First-principles data

surface reaction Al(CH3)Cl* → Al(CH3)* + Cl* over θ-CuAl2(101) (Al/Cu termination)
functional: rev-vdW-DF2
Al-Cl separation at the saddle point for the dissociating bond: 2.75 Å
TS imaginary mode frequency with a frozen slab (absolute value): 43 cm^-1
net atomic Bader charges summed over the adsorbate in the transition state: -0.18 e
zero-point energy correction to the forward activation energy: -0.01 eV

elementary step *Al(N(CH3)2)3Cl → *Al(N(CH3)2)3 + *Cl over the Al-terminated NiAl (100) facet
functional: rev-vdW-DF2
remark: DFT didn't follow the whole path
Al-Cl separation at the saddle point for the dissociating bond: 2.27 Å
TS imaginary mode frequency with a frozen slab (absolute value): 18 cm^-1
net atomic Bader charges summed over the adsorbate in the transition state: -1.24 e
zero-point energy correction to the forward activation energy: -0.05 eV